Computed values

When HgSnSeTe (P6_3mc) is calculated with LDA, the volume is 30.4 Å³ per atom.
We ran GGA-PBEsol on Ti3Pd2PtIn3 intermetallic (P-62m) (+1.2% strain applied along the [0001] axis) and found that its volume is 17.2 Å³ per atom.
We ran GGA-PBEsol on Ta3Os (Pm-3n) and found that its volume is 16.7 Å³ per atom.
When Pd8Zn3 intermetallic (C2/m) is calculated with r²SCAN, the volume is 14.6 Å³ per atom.